At the PBEsol level, a MnCoGe(10-10) slab (space group P63/mmc) (slab thickness = 10.4 Å) shows a mean NN distance of 2.376 Å, a separation of the film's two opposite outermost atomic planes of 9.357 Å and a smallest interatomic separation of 2.270 Å. At the LDA level, YBi2Cu3O6 (space group C2/m) (remark: doubtful: it includes the strain energy of another functional's geometry) shows an E_f of -1.55 eV atom⁻¹. According to PET-MAD-S 1.6 (machine-learned potential), a Pb substitutional on Mo (Pb_Mo) (8-fold site) in Mo5Ge3C (space group P63/mcm) (site fraction 1/20) has a ΔE_sub of 3.99 eV. According to rVV10, NiSeS (space group R-3m) has a bulk modulus K of 65 GPa. According to optB88-vdW, Ru substituting for Rh (next to 12 Rh) in YRh7 (space group Fm-3m) (1 in 28) (remark: doubtful: it includes the strain energy of another functional's geometry) has a ΔE_sub of 0.06 eV. According to PBEsol, Ba2SrMnO6 (space group Fm-3m) has an average volume per atom of 14.6 Å3/atom. According to PBEsol, a LuNbO4(001) slab (space group C2/m) (slab thickness = 6.7 Å) has an ionization potential (IP) of 7.24 eV. At the MGGAC level, ScAgTe2 (space group P2/m) shows a theoretical maximum gap around the Fermi energy of 0.763 eV and a theoretical E_LUMO − E_HOMO of 0.763 eV. At the PBE0 level, a Ge substitutional on Ga (Ge_Ga) (site 4 of 6) in Ga3P2As (space group P3m1) (site fraction 1/18) (remark: doubtful) shows a net spin magnetic moment per cell of 1 μ_B. At the BLYP level, a 2D form of ZnIn2S4 (remark: doubtful) shows an electron work function of 6.28 eV. At the rVV10 level, Zr2NbTe6 (space group C2/m) shows an E_f of -0.65 eV atom⁻¹. According to r2SCAN, a Re substitutional on Mn (Re_Mn) in G-phase MnAl12 (site fraction 1/4) has a length of lattice vector a of 7.433 Å, an avg. dopant–NN distance (12 neighbors) of 2.692 Å and a relative change in volume per atom of 0.724 %.